Computed values

[the study of a defect in DD-RSH-CAM (with r²SCAN+rVV10's lattice and size correction)] β-InSe, Na_In center: defect's donor level by DD-RSH-CAM, below the conduction-band bottom = 1.06 eV, defect's acceptor level by DD-RSH-CAM, above the valence-band top = 1.24 eV, defect's deepest level by DD-RSH-CAM, from the nearer band edge = 0.49 eV
[r²SCAN] LiScSiO4 (space group Pnma): density = 3.20 g/cm³, energy above competing phases = -14 meV/atom, cohesive energy = 6.32 eV/atom
[G0W0 from r²SCAN] Sm2As4O9 (space group P-1) (remark: 4f levels left out): least direct gap by G0W0 from r2SCAN = 5.54 eV, excess of the least direct gap over the band gap by G0W0 from r2SCAN = 0.06 eV
[r²SCAN+rVV10] ZnHfF6 (space group R-3): formation energy = -3.53 eV per atom
[r²SCAN] Zr3BeP2 (space group Pnma): formation energy = -1.19 eV per atom
[r²SCAN+rVV10] Cu2HgSnTe2Se2 (space group C2), neutral V_Cu center: change of the net moment by a vacancy = 0.00 μB
[r²SCAN+rVV10] TeS4O14 (110) (space group P21/c): surface energy = 0.21 J/m²
[HSE06] HfGeTe3 (space group Pnma): calculated least direct gap = 0.59 eV, calculated band gap with spin-orbit coupling = 0.39 eV